Computed values

r²SCAN molecular dynamics gives one impact of a neutral 25 eV He atom on bare monoclinic HfO2(-111) (incident along the normal, on a line that passes 0.80 Å from O 1.2 Å below the top and 1.59 Å from Hf 1.2 Å below the top, slab at 0 K, depths below the host's highest atom, negative above it) (remark: the total energy wasn't well conserved; one trajectory, not a mean) an E_kin of the projectile at 319.2 fs of 0.10 eV.

r²SCAN molecular dynamics predicts that one impact of a neutral 50 eV Ar atom on bare TiN(100) (incident along the normal, aimed at a point 0.1 Å from the middle of the widest gap between the top atoms, on a line that passes 1.40 Å from N at the top and 1.58 Å from N at the top, slab at 0 K, depths below the host's highest atom, negative above it) (remark: one trajectory, not a mean) has an E_kin of the projectile at 0.8 fs of 50.03 eV, an E_kin of the projectile at 5 fs of 49.99 eV, an E_kin of the projectile at 9.2 fs of 49.72 eV, an E_kin of the projectile at 13.4 fs of 47.89 eV, an E_kin of the projectile at 17.8 fs of 40.61 eV and an E_kin of the projectile at 22.8 fs of 25.15 eV.

r²SCAN molecular dynamics predicts that one impact of a neutral 50 eV Ar atom on Si(100)-(2×1), with one Br on each dimer atom (incident at 30° from the normal, on a line that passes 1.73 Å from Br 2.1 Å above the top and 1.54 Å from Si 1.2 Å below the top, slab at 0 K, depths below the host's highest atom, negative above it) (remark: one trajectory, not a mean) has an E_kin of the projectile at 27.5 fs of 36.56 eV, an E_kin of the projectile at 32.3 fs of 40.32 eV, an E_kin of the projectile at 53.1 fs of 9.96 eV, an E_kin of the projectile at 222 fs of 0.81 eV, an E_kin of the projectile at 384 fs of 0.71 eV and an E_kin of the projectile at 555 fs of 0.20 eV.

r²SCAN molecular dynamics gives one impact of a neutral 50 eV Ar atom on low-cristobalite SiO₂(101) carrying 4.9 non-geminal silanols per nm², with 2.5 HF per nm² added (incident along the normal, aimed at a point 0.1 Å from the highest Si atom, on a line that passes 0.65 Å from F 0.4 Å above the top and 0.10 Å from Si 1.1 Å below the top, slab at 0 K, at the moment of the greatest force on the projectile) (remark: the total energy wasn't well conserved; one trajectory, not a mean) a projectile kinetic energy of 27.06 eV.